Crystal, Symmetry, Theory, Remark, Energy of formation [eV/atom]
NbWTe5, P21/m, HSE06, doubtful: it includes the strain energy of another functional's geometry, -0.28
BiAg4Au5, P3m1, r²SCAN+SOC, doubtful: it includes the strain energy of another functional's geometry, 0.14
Mo7Nb3, C2/m, PET-MAD-S 1.6 (machine-learned potential), -, -0.07
ZnHgSSe, P63mc, HSE06, -, -0.56
Zr4SiC5, R3m, PET-OMat-S (machine-learned potential), doubtful: it includes the strain energy of another functional's geometry, 0.22
AuKS2O8, P-1, HSE06, -, -1.31
V3CdN2, P63/mmc, HSE06, doubtful: it includes the strain energy of another functional's geometry, -0.77
TiCu3Al, Cmcm, SG4, -, -0.24
AlB4N5, Imm2, HSE06, doubtful: it includes the strain energy of another functional's geometry, -1.18
AlCuSc2O5, P3m1, HSE06, doubtful: it includes the strain energy of another functional's geometry, -2.70
Rb2GeSb2, Ibam, rSCAN, doubtful: it includes the strain energy of another functional's geometry, -0.40
Co4RhRuSc2C2, I4/mmm, SOGGA, doubtful: it includes the strain energy of another functional's geometry, -0.34